La3AlO [Pm-3m], neutral H interstitial, 40-atom cell; r²SCAN; largest shift of a host atom: 0.108 Å
BaGe7As3P9 [P1]; HSE; computed band gap: 1.47 eV
Pt₅Sn (100) surface [C2/m], film thickness 16.7 Å; HSE (remark: doubtful: it includes the strain energy of another functional's geometry); surface energy: 1.83 J/m2
Na₂ZrSe₃ [C2/m], Mg atom occupying a Na lattice site (Mg_{Na}) (site 1 of 3), 1 out of 12; SOGGA (remark: doubtful); net spin moment of the cell: 0.237 μB; largest spin moment on one atom: 0.030 μB
ZnCd4Se5 [I-4]; HSE; median energy of the optical transitions: 6.169 eV
MgZn3Sn2O8 [C2/m], neutral Sn vacancy, 28-atom cell, from the pure elements; optB88-vdW (remark: doubtful: it includes the strain energy of another functional's geometry); formation energy: 9.51 eV
NiAu5In4 [P-1]; r²SCAN; density of states within about 0.4 eV of the Fermi level: 0.384 states/eV per atom
silicon(IV) sulfide (SiS₂), Ga atom occupying a Si lattice site (Ga_{Si}) in a sheet, x_Ga = 4.17%; HSE; electron affinity: 6.79 eV
SrCu, (11-20) film, about 8 Å thick; r²SCAN; density of states within about 0.2 eV of the Fermi level: 0.498 states/eV per atom
Sc₃Cu (001) surface [Pnma], film thickness 9.0 Å; HSE; work function: 3.82 eV
hexagonal Sb₂Te [P3̄m1], Ga atom occupying a Sb lattice site (Ga_{Sb}) (site 2 of 3), 1 out of 24; vdW-DF-cx; density of states within about 0.4 eV of the Fermi level: 0.223 states/eV per atom
Co₄PdNi₃ [C2/m]; r²SCAN; density of states within about 0.2 eV of the Fermi level: 0.942 states/eV per atom; spin polarisation near the Fermi level: -70.31 %; largest spin moment on one atom: 2.030 μB